{"formula": "Fe4TiSi3", "sg": "P4/mmm", "case": "Sn substituting for Si (site 1 of 3), 1 in 12", "xc": "DFT (PBEsol)", "electronic density of states near the Fermi level (within about 0.4 eV) [states/eV per atom]": 0.431}
{"formula": "V10Mn", "sg": "C2/m", "xc": "SevenNet-l3i5 (machine-learned potential)", "volume [Å³ per atom]": 13}
{"formula": "In7PAs4Sb2", "sg": "R3m", "case": "neutral indium-site vacancy (VIn) (site 7 of 7), supercell size: 42 atoms", "xc": "DFT (r2SCAN)", "mean radial displacement of the defect's first coordination shell (positive outward) [Å]": 0.024, "maximum atomic displacement in the host lattice [Å]": 0.388}
{"formula": "AuTlS2", "sg": "P4/mbm", "case": "silicon-on-thallium substitution (SiTl), 1 in every 8 substituted", "xc": "revTPSS", "remark": "doubtful: it includes the strain energy of another functional's geometry", "substitutional energy [eV]": 2.7}
{"formula": "TiVMoCo (110) surface", "sg": "P4mm", "case": "10.6 Å thick film", "xc": "DFT (r2SCAN)", "average nearest-neighbor distance [Å]": 2.473, "slab thickness between the outermost nuclei [Å]": 8.636, "minimum atomic pair distance r_min [Å]": 2.314}
{"formula": "Ge2C3", "sg": "Cm", "xc": "hybrid DFT (HSE06)", "calculated band gap Eg [eV]": 1.3}
{"formula": "wurtzite MgS (11-20) surface", "case": "18.1 Å thick film", "xc": "r2SCAN+D4", "calculated band gap Eg [eV]": 4.1}
{"formula": "Ta4NbGe3 (100) surface", "sg": "I4/mcm", "case": "10.1 Å thick film", "xc": "DFT (r2SCAN)", "work function Φ [eV]": 4.5}
{"formula": "SrCaCr2O8", "sg": "I-4m2", "case": "(100) surface, 3.7 Å film", "xc": "hybrid DFT (HSE06)", "γ_surf [J/m²]": 0.3}
{"formula": "laurionite-type HPbOI", "xc": "SevenNet-0 (machine-learned potential)", "formation energy per atom [eV atom⁻¹]": -1.0}
{"formula": "Pb5MgSe3S3", "sg": "P4/mmm", "xc": "hybrid DFT (HSE06)", "volume [Å³ per atom]": 27}
{"formula": "LaAg2Sn (11-20) surface", "sg": "P6_3/mmc", "case": "11.9 Å thick film", "xc": "r2SCAN+SOC", "remark": "doubtful: it includes the strain energy of another functional's geometry", "γ_surf [J/m²]": 0.9}
{"formula": "AuAgCuIn3", "sg": "C2/m", "xc": "DFT (PBEsol)", "volume [Å³ per atom]": 19}
{"formula": "Rb2CaBr4", "sg": "C2/m", "case": "(010) surface, 10.8 Å film", "xc": "DFT (r2SCAN)", "calculated band gap Eg [eV]": 4.3}
{"formula": "KCrS2 (10-10) surface", "sg": "P-3m1", "case": "6.2 Å thick film", "xc": "hybrid DFT (HSE06)", "largest local spin magnetic moment μ_spin [μ_B]": 3.105}
{"formula": "BaNb2O6", "sg": "Pbam", "xc": "DFT (PBEsol)", "bulk modulus B0 [GPa]": 126}
{"formula": "Sr4Li4CuAg3O8", "sg": "Pm", "xc": "evGW0@PBEsol", "calculated band gap Eg [eV]": 3.1}
{"formula": "purple plague (AuAl2)", "case": "niobium-on-gold substitution (NbAu), 1 in every 8 substituted", "xc": "optB88-vdW", "electronic density of states near the Fermi level (within about 0.4 eV) [states/eV per atom]": 0.307}
{"formula": "K2CaSnO4", "sg": "P2/m", "case": "sulfur-on-oxygen substitution (SO) (next to 1 Ca and 2 Sn), 1 in every 16 substituted", "xc": "r2SCANh", "calculated widest gap in the density of states around EF [eV]": 3.401, "calculated E_gap (HOMO-LUMO) [eV]": 3.401}
{"formula": "SrLaTi2O6", "sg": "I-42m", "case": "neutral titanium-site vacancy (VTi), supercell size: 40 atoms", "xc": "DFT (PBEsol)", "electronic density of states near the Fermi level (within about 0.4 eV) [states/eV per atom]": 0.000}
{"formula": "Pb5S2Te3", "sg": "C2/m", "case": "Se substituting for Te (site 1 of 2), 1 in 9", "xc": "hybrid DFT (HSE06)", "calculated widest gap in the density of states around EF [eV]": 0.995, "calculated E_gap (HOMO-LUMO) [eV]": 0.995}
{"formula": "Au3Sb2", "sg": "Ibam", "case": "tin-on-antimony substitution (SnSb), 1 in every 12 substituted", "xc": "PET-MAD-S 1.6 (machine-learned potential)", "substitutional energy [eV]": -0.2}
{"formula": "Y8P3S4", "sg": "C2/m", "xc": "HSE12s", "electronic density of states near the Fermi level (within about 0.4 eV) [states/eV per atom]": 0.320}
{"formula": "Fe3Pt2Ni5", "sg": "P4/mmm", "xc": "DFT (r2SCAN)", "elastic constant C13 [GPa]": 197.1, "elastic constant C33 [GPa]": 238.2, "elastic constant C44 [GPa]": 100.8, "largest local spin magnetic moment μ_spin [μ_B]": 3.140, "polycrystalline Poisson's ratio ν (Hill average)": 0.372, "isotropic aggregate VP [km/s]": 4.944}